Calculated properties

PBE run on Al₂NP in #156 (remark: without LO-TO splitting) finished: highest optical phonon frequency at Γ = 632 cm-1
WC run on Ge₃Si₅ in #38, biaxially strained by +2% in the (100) plane (remark: without LO-TO splitting) finished: highest optical phonon frequency at Γ = 466 cm-1
PET-OMAD-S (machine-learned potential) run on hafnium titanium tungsten silicide Hf₂TiWSi₈ in #21 finished: bulk modulus K = 153 GPa
optB88-vdW run on Ga₂NP in #187 finished: volume per atom = 20.8 Å³/atom
PBEsol run on hafnium tungsten titanium oxide HfWTi₂O₈ in #25, biaxially strained by +0.75% in the (001) plane finished: calculated E_gap = 0.00 eV
PBEsol run on indium gallium aluminum oxide In₂GaAlO₆ in #8, biaxially strained by +4.5% in the (001) plane finished: average electron effective mass = 0.20 mₑ
SevenNet-0 (machine-learned potential) run on zinc gallium aluminum oxide Zn₂Ga₃AlO₈ in #166 finished: formation energy from the elements = -2.02 eV per atom
r²SCAN run on rubidium chromium tantalum oxide RbCr₃TaO₉ in #31 finished: magnetic moment = 0.43 μB/atom